Within MACE-MPA-0 (machine-learned potential), Sr2Ag2CoO2S2 in I4/mmm (remark: without LO-TO splitting) is found to have an ω_max(Γ) of 386 cm-1.

Within PBEsol, InAl4PAs4 in R3m (+1.5% uniaxial strain along [0001]) (remark: without LO-TO splitting) is found to have an ω_max(Γ) of 420 cm-1.

PtS2Cl6 in P-1 (at 8 GPa) was studied in HSE06+D3(BJ) (remark: without LO-TO splitting), where its ω_max(Γ) equals 542 cm-1.

Within MACE-MPA-0 (machine-learned potential), Hg2Zn3Se4Te in R3m (remark: without LO-TO splitting) is found to have an ω_max(Γ) of 208 cm-1.

MgZnSn2As4 in I-4 was studied in r²SCAN (remark: without LO-TO splitting), where its ω_max(Γ) equals 305 cm-1.

Within HSE03, Sr3InO in Pm-3m (-1% biaxial strain in the (001) plane) (remark: without LO-TO splitting) is found to have an ω_max(Γ) of 230 cm-1.

Within r²SCAN, Rb2LiIrBr6 in P-3m1 (+2.4% biaxial strain in the (11-20) plane, other dimensions held) (remark: without LO-TO splitting) is found to have an ω_max(Γ) of 254 cm-1.

Within PBEsol, ZnBeSe2 in I-42d (+4.5% shear strain between [110] and [001]) (remark: without LO-TO splitting) is found to have an ω_max(Γ) of 528 cm-1.

TiCuZnAl in Pmmm was studied in LDA (remark: without LO-TO splitting), where its ω_max(Γ) equals 387 cm-1.

Within HSE06, MgTiAgIn in P4mm (remark: without LO-TO splitting) is found to have an ω_max(Γ) of 213 cm-1.

Cu3Si4 in I4/mmm was studied in PET-OMat-S (machine-learned potential) (remark: without LO-TO splitting), where its ω_max(Γ) equals 359 cm-1.

Pt2Ge3S2Se3 in R3m (at 0.5 GPa) was studied in PBEsol (remark: without LO-TO splitting), where its ω_max(Γ) equals 236 cm-1.